Simulation summary

Crystal, Symmetry, Theory, Result
SmPtGe, Pnma, r2SCAN meta-GGA, ρ_calc 11.48 g/cc; ΔE vs. competing phases 16 meV per atom; DOS(E_F) 0.46 per eV per atom
Ca3WO6, P21/c, r2SCAN meta-GGA, ρ_calc 5.18 g/cc; ΔE vs. competing phases 8 meV per atom; cohesive energy per atom 6.19 eV atom⁻¹
La4O4TeS2, Amm2, r2SCAN meta-GGA, ρ_calc 5.71 g/cc; ΔE vs. competing phases 74 meV per atom; cohesive energy per atom 6.28 eV atom⁻¹
L10 iron palladium, -, OFR2, ρ_calc 10.09 g/cc; DOS(E_F) 0.61 per eV per atom
Co3AlO6, R3, r²SCAN+U, ρ_calc 5.85 g/cc; ΔE vs. competing phases 43 meV per atom
Zr10C9, C2/c, r2SCAN meta-GGA, ρ_calc 6.46 g/cc; ΔE vs. competing phases 0 meV per atom; cohesive energy per atom 7.59 eV atom⁻¹; DOS(E_F) 0.22 per eV per atom
Hg3BeSe4, I-42m, r2SCAN meta-GGA, ρ_calc 7.47 g/cc; ΔE vs. competing phases 29 meV per atom; cohesive energy per atom 2.31 eV atom⁻¹
As2Te2Se, R-3m, r²SCAN+rVV10, ρ_calc 6.03 g/cc; ΔE vs. competing phases 2 meV per atom; cohesive energy per atom 2.82 eV atom⁻¹
skutterudite Sn3Ir2Te3, R-3, r²SCAN+rVV10, ρ_calc 9.08 g/cc; ΔE vs. competing phases -74 meV per atom; cohesive energy per atom 4.59 eV atom⁻¹
Ta4Nb4Re, C2/m, r2SCAN meta-GGA, ρ_calc 13.50 g/cc; ΔE vs. competing phases 4 meV per atom; cohesive energy per atom 7.31 eV atom⁻¹; DOS(E_F) 0.94 per eV per atom
Ca2Bi2O2Se3, C2/m, rev-vdW-DF2, ρ_calc 6.19 g/cc; ΔE vs. competing phases 55 meV per atom
Li2FeInO4, I-4m2, r²SCAN+U, ρ_calc 5.16 g/cc; ΔE vs. competing phases 29 meV per atom